Simulation summary

An O atom (bonded to 2 In, 1 Ga and 1 Zn; 2.80 Å from the defect) at an O vacancy holding one H (charge -1; as H on metal; the missing O was bonded to 2 In and 2 Zn; nearest metals Zn at 1.9 Å, In at 2.0 Å, In at 2.5 Å, Zn at 2.8 Å and In at 3.5 Å) in a-InGaZnO₄ cooled at a rate of 270 × 10¹² K/s was studied in LAK on r2SCAN geometries (remark: such values missed their lab check; a learned potential made the glass; metals trap two of the electrons, and in HSE06 such forms are almost never as stable as charge +1; includes a lasting rearrangement of the glass; the sign means little, as η is near 1), where its ¹⁷O quadrupole coupling C_Q (eQV_zz/h) equals 2.38 MHz.